{"formula": "Nb3Se2", "case": "ultrathin sheet", "xc": "mBEEF", "remark": "doubtful", "DOS near EF (about ±0.4 eV) [states/eV per atom]": 0.412}
{"formula": "V2W4CN5", "sg": "No. 156", "case": "S-on-N substitution (site 5 of 5), 5% S doping", "xc": "GGA-PBEsol", "remark": "doubtful: the cells may differ in a second way, such as a distortion that only some of them made, so their differences needn't come from the stated change", "DOS near EF (about ±0.4 eV) [states/eV per atom]": 0.290}